Computed values

Within r²SCAN+rVV10, the noncentrosymmetric orthorhombic Pca2₁ polymorph of HfO$_2$ ((001)-oriented layer strained biaxially by +3%, whole-crystal polarization flip in which oxygen goes through the planes of metal atoms, by way of Pbcm) is found to have a mean anion travel with respect to the cation sublattice of 0.748 Å and an anion effective charge Z$_{eff}$ averaged over its displacement of -2.13 e.
indium-doped wurtzite AlN (8.33% of cation sites) (uniform switching path through layered-hexagonal, (0001) film, ε$_{biax}$ = +1%, one quasirandom Al$_{44}$In$_4$N$_{48}$ cell) was studied in r²SCAN+rVV10, where its mean anion travel with respect to the cation sublattice equals 1.161 Å and its anion effective charge Z$_{eff}$ averaged over its displacement equals -3.00 e.
polar orthorhombic (Pca21) Hf0.5Zr0.5O2 with Sc on 6.25% of the cation sites and F on 3.12% of the anion sites (stress-free, one quasi-random Hf15Zr15Sc2O62F2 cell, uniform polarization reversal with the polar and spacer layers swapping roles) was studied in r²SCAN+rVV10, where its mean anion travel with respect to the cation sublattice equals 0.563 Å and its anion effective charge Z$_{eff}$ averaged over its displacement equals -1.92 e.
Within r²SCAN+rVV10, polar orthorhombic (Pca21) Hf0.5Zr0.5O2 with Ce on 12.5% of the cation sites (stress-free, one quasi-random Hf14Zr14Ce4O64 cell, uniform polarization reversal with the polar and spacer layers swapping roles) is found to have a mean anion travel with respect to the cation sublattice of 0.536 Å and an anion effective charge Z$_{eff}$ averaged over its displacement of -1.94 e.
Within r²SCAN+rVV10, polar orthorhombic (Pca21) ZrO2 with Nb on 12.5% of the cation sites and compensating vacancies on 3.12% of the cation sites (stress-free, one quasi-random Zr27Nb4O64 cell, uniform polarization reversal with the polar and spacer layers swapping roles) is found to have a mean anion travel with respect to the cation sublattice of 0.595 Å and an anion effective charge Z$_{eff}$ averaged over its displacement of -1.97 e.
Within r²SCAN+rVV10, polar o-Hf$_{0.5}$Zr$_{0.5}$O$_2$ with 3.12% of the cations replaced by Cd and 1.56% of the O sites left vacant as compensation (fully relaxed, one Zr$_{16}$Hf$_{15}$CdO$_{63}$ SQS, uniform shift-across (SA) switching path through Pbcm, O passing through the cation planes) is found to have a mean anion travel with respect to the cation sublattice of 0.693 Å and an anion effective charge Z$_{eff}$ averaged over its displacement of -2.02 e.
cadmium-doped wurtzite ZnO (50% of cation sites) (zero stress, single Zn$_{24}$Cd$_{24}$O$_{48}$ SQS, homogeneous polarization switching via the nonpolar h-BN-like phase) was studied in r²SCAN+rVV10, where its mean anion travel with respect to the cation sublattice equals 1.230 Å and its anion effective charge Z$_{eff}$ averaged over its displacement equals -2.01 e.
Within r²SCAN+rVV10, Pca2₁ Hf$_{0.5}$Zr$_{0.5}$O$_2$ with 6.25% Ti on the cation sites ((111)-oriented film at -1% epitaxial strain, biaxial, one Hf$_{15}$Zr$_{15}$Ti$_2$O$_{64}$ special quasirandom structure, uniform switching through the t-phase) is found to have a mean anion travel with respect to the cation sublattice of 0.584 Å and an anion effective charge Z$_{eff}$ averaged over its displacement of -1.97 e.
Within r²SCAN+rVV10, Zn-Mo co-doped wurtzite GaN with 6.25% Zn and 2.08% Mo on the cation sites (zero stress, single Ga$_{44}$Zn$_3$MoN$_{48}$ SQS, homogeneous polarization switching via the nonpolar h-BN-like phase) is found to have a mean anion travel with respect to the cation sublattice of 1.273 Å and an anion effective charge Z$_{eff}$ averaged over its displacement of -2.98 e.
Within r²SCAN+rVV10, Pca2₁ HfO$_2$ with 6.25% Si on the cation sites (-2% biaxially strained (111) film, disorder represented by a single Hf$_{30}$Si$_2$O$_{64}$ SQS, concerted polarization flip, polar and spacer layers exchanging roles) is found to have a mean anion travel with respect to the cation sublattice of 0.463 Å and an anion effective charge Z$_{eff}$ averaged over its displacement of -1.92 e.
Within r²SCAN+rVV10, polar orthorhombic (Pca21) Hf0.5Zr0.5O2 with Ce on 6.25% of the cation sites ((111) film at -3% biaxial strain, one quasi-random Hf15Zr15Ce2O64 cell, uniform polarization reversal with the polar and spacer layers swapping roles) is found to have a mean anion travel with respect to the cation sublattice of 0.572 Å and an anion effective charge Z$_{eff}$ averaged over its displacement of -1.96 e.
polar o-ZrO$_2$ with 3.12% of the cations replaced by Ca and 1.56% of the O sites left vacant as compensation (Zr$_{31}$CaO$_{63}$ SQS (one configuration), (111) film strained biaxially by +1%, collective polarization reversal, anions crossing the cation planes, Pbcm-mediated) was studied in r²SCAN+rVV10, where its mean anion travel with respect to the cation sublattice equals 0.728 Å and its anion effective charge Z$_{eff}$ averaged over its displacement equals -2.01 e.
polar orthorhombic Hf$_{0.25}$Zr$_{0.75}$O$_2$ (S.G. 29, Pca21), 3.12% O site vacancies, uncompensated (stress-free, one Zr$_{24}$Hf$_8$O$_{62}$ SQS, homogeneous ferroelectric reversal along the tetragonal-mediated path) was studied in r²SCAN+rVV10, where its mean anion travel with respect to the cation sublattice equals 0.611 Å and its anion effective charge Z$_{eff}$ averaged over its displacement equals -1.97 e.
wurtzite GaN with substitutional Be (2.08% of cations) and substitutional O (2.08% of anions) (zero stress, single Ga$_{47}$BeN$_{47}$O SQS, homogeneous polarization switching via the nonpolar h-BN-like phase) was studied in r²SCAN+rVV10, where its mean anion travel with respect to the cation sublattice equals 1.275 Å and its anion effective charge Z$_{eff}$ averaged over its displacement equals -2.94 e.
Within r²SCAN+rVV10, wurtzite AlN with La on 8.33% of the cation sites ((0001) film at -2% biaxial strain, one quasi-random Al44La4N48 cell, uniform polarization reversal through the layered hexagonal structure) is found to have a mean anion travel with respect to the cation sublattice of 1.264 Å and an anion effective charge Z$_{eff}$ averaged over its displacement of -2.92 e.
cation-codoped polar orthorhombic HfO$_2$ containing Y (6.25% of cation sites) and Nb (6.25% of cation sites) (zero stress, single Hf$_{28}$Y$_2$Nb$_2$O$_{64}$ SQS cell, homogeneous polarization switching with polar and spacer layers interchanged) was studied in r²SCAN+rVV10, where its mean anion travel with respect to the cation sublattice equals 0.572 Å and its anion effective charge Z$_{eff}$ averaged over its displacement equals -1.96 e.
polar orthorhombic (Pca21) HfO2 with Sr on 3.12% of the cation sites and compensating vacancies on 1.56% of the O sites ((001) film at +1% biaxial strain, one quasi-random Hf31SrO63 cell, uniform polarization reversal with oxygen crossing the cation planes, through Pbcm) was studied in r²SCAN+rVV10, where its mean anion travel with respect to the cation sublattice equals 0.696 Å and its anion effective charge Z$_{eff}$ averaged over its displacement equals -2.06 e.
polar orthorhombic (Pca21) ZrO2 with Co on 6.25% of the cation sites and compensating vacancies on 3.12% of the O sites (stress-free, one quasi-random Zr30Co2O62 cell, uniform polarization reversal with the polar and spacer layers swapping roles) was studied in r²SCAN+rVV10, where its mean anion travel with respect to the cation sublattice equals 0.502 Å and its anion effective charge Z$_{eff}$ averaged over its displacement equals -1.98 e.
the noncentrosymmetric orthorhombic Pca2₁ polymorph of Hf$_{0.5}$Zr$_{0.5}$O$_2$ (Hf$_{16}$Zr$_{16}$O$_{64}$ SQS (one configuration), (111) film strained biaxially by 0%, collective polarization reversal, anions crossing the cation planes, Pbcm-mediated) was studied in r²SCAN+rVV10, where its mean anion travel with respect to the cation sublattice equals 0.691 Å and its anion effective charge Z$_{eff}$ averaged over its displacement equals -2.03 e.
polar o-HfO$_2$ with 6.25% of the cations replaced by Sc and 1.56% of the O sites left vacant as compensation (Hf$_{30}$Sc$_2$O$_{63}$ SQS (one configuration), (001) film strained biaxially by -3%, collective polarization reversal, anions crossing the cation planes, Pbcm-mediated) was studied in r²SCAN+rVV10, where its mean anion travel with respect to the cation sublattice equals 0.686 Å and its anion effective charge Z$_{eff}$ averaged over its displacement equals -1.95 e.
Within r²SCAN+rVV10, Mg-Ti co-doped wurtzite AlN with 8.33% Mg and 8.33% Ti on the cation sites (zero stress, single Al$_{40}$Mg$_4$Ti$_4$N$_{48}$ SQS, homogeneous polarization switching via the nonpolar h-BN-like phase) is found to have a mean anion travel with respect to the cation sublattice of 1.145 Å and an anion effective charge Z$_{eff}$ averaged over its displacement of -3.00 e.
Pca2₁ ZrO$_2$ with 6.25% Ge on the cation sites ((111)-oriented film at -1% epitaxial strain, biaxial, one Zr$_{30}$Ge$_2$O$_{64}$ special quasirandom structure, uniform switching through the t-phase) was studied in r²SCAN+rVV10, where its mean anion travel with respect to the cation sublattice equals 0.487 Å and its anion effective charge Z$_{eff}$ averaged over its displacement equals -1.95 e.
Within r²SCAN+rVV10, wurtzite GaN with Ca on 8.33% of the cation sites and Ge on 8.33% of the cation sites (stress-free, one quasi-random Ga40Ca4Ge4N48 cell, uniform polarization reversal through the layered hexagonal structure) is found to have a mean anion travel with respect to the cation sublattice of 1.285 Å and an anion effective charge Z$_{eff}$ averaged over its displacement of -2.98 e.
Within r²SCAN+rVV10, ytterbium-doped wurtzite GaN (16.7% of cation sites) (zero stress, single Ga$_{40}$Yb$_8$N$_{48}$ SQS, homogeneous polarization switching via the nonpolar h-BN-like phase) is found to have a mean anion travel with respect to the cation sublattice of 1.237 Å and an anion effective charge Z$_{eff}$ averaged over its displacement of -2.99 e.
Within r²SCAN+rVV10, polar o-Hf$_{0.5}$Zr$_{0.5}$O$_2$ with 3.12% of the cations replaced by Mg and 1.56% of the O sites left vacant as compensation (Zr$_{16}$Hf$_{15}$MgO$_{63}$ SQS (one configuration), (001) film strained biaxially by -3%, collective polarization reversal, anions crossing the cation planes, Pbcm-mediated) is found to have a mean anion travel with respect to the cation sublattice of 0.685 Å and an anion effective charge Z$_{eff}$ averaged over its displacement of -1.92 e.
polar o-HfO$_2$ with 3.12% of the cations replaced by Ca and 1.56% of the O sites left vacant as compensation (-2% biaxially strained (111) film, disorder represented by a single Hf$_{31}$CaO$_{63}$ SQS, concerted polarization flip, polar and spacer layers exchanging roles) was studied in r²SCAN+rVV10, where its mean anion travel with respect to the cation sublattice equals 0.566 Å and its anion effective charge Z$_{eff}$ averaged over its displacement equals -1.95 e.
Within r²SCAN+rVV10, polar o-ZrO$_2$ with 6.25% of the cations replaced by Gd and 1.56% of the O sites left vacant as compensation (-3% biaxially strained (001) film, disorder represented by a single Zr$_{30}$Gd$_2$O$_{63}$ SQS, concerted polarization flip, polar and spacer layers exchanging roles) is found to have a mean anion travel with respect to the cation sublattice of 0.544 Å and an anion effective charge Z$_{eff}$ averaged over its displacement of -2.10 e.
Within r²SCAN+rVV10, polar o-Hf$_{0.5}$Zr$_{0.5}$O$_2$ with 6.25% of the cations replaced by Ga and 1.56% of the O sites left vacant as compensation ((111)-oriented film at +1% epitaxial strain, biaxial, one Hf$_{15}$Zr$_{15}$Ga$_2$O$_{63}$ special quasirandom structure, uniform switching through the t-phase) (remark: the tetragonal structure is distorted) is found to have a mean anion travel with respect to the cation sublattice of 0.466 Å and an anion effective charge Z$_{eff}$ averaged over its displacement of -1.95 e.
the ferroelectric orthorhombic phase of HfO$_2$ with 75% Zr on cation sites, the dopants filling neighbouring cation layers perpendicular to [100] one after another (zero stress, Zr$_{24}$Hf$_8$O$_{64}$ supercell, homogeneous switching with the polar and spacer layers exchanging roles) was studied in r²SCAN+rVV10, where its mean anion travel with respect to the cation sublattice equals 0.576 Å and its anion effective charge Z$_{eff}$ averaged over its displacement equals -1.96 e.
cation-codoped polar orthorhombic HfO$_2$ containing In (6.25% of cation sites) and Ta (6.25% of cation sites) (stress-free, one Hf$_{28}$In$_2$Ta$_2$O$_{64}$ SQS, homogeneous ferroelectric reversal along the tetragonal-mediated path) was studied in r²SCAN+rVV10, where its mean anion travel with respect to the cation sublattice equals 0.570 Å and its anion effective charge Z$_{eff}$ averaged over its displacement equals -1.95 e.
Within r²SCAN+rVV10, polar orthorhombic ZrO$_2$ (S.G. 29, Pca21), 1.56% O site vacancies, uncompensated (Zr$_{32}$O$_{63}$ cell at zero stress, coherent polarization reversal via the tetragonal structure) is found to have a mean anion travel with respect to the cation sublattice of 0.595 Å and an anion effective charge Z$_{eff}$ averaged over its displacement of -1.97 e.
Within r²SCAN+rVV10, polar orthorhombic (Pca21) ZrO2 with Yb on 6.25% of the cation sites and compensating vacancies on 1.56% of the O sites (stress-free, one quasi-random Zr30Yb2O63 cell, uniform polarization reversal with the polar and spacer layers swapping roles) is found to have a mean anion travel with respect to the cation sublattice of 0.530 Å and an anion effective charge Z$_{eff}$ averaged over its displacement of -1.97 e.